Computed values

| formula | case | functional | remark | mean length of the stretching bonds [Å] | Cartesian force constant between the bond's two atoms (along the bond) [eV/Å²] |
|---|---|---|---|---|---|
| α-cristobalite SiO2(101) with a single-silanol density of 4.9 nm⁻² | band of the Si-O stretch of OH bonded to Si (the higher in wavenumber of 2 such; one mode per cell) at the reacting site after the step O-SiMe3* + ZrCp(NMe2)3 → O-Zr(C5H5)(NMe2)2* + SiMe3(NMe2) (earlier: SiMe3(NMe2) binds at O-H and loses NMe2 as HNMe2), cell covering 1.6 square nanometres | r2SCAN+rVV10 | the product may have lower forms | 1.609 | 27.7 |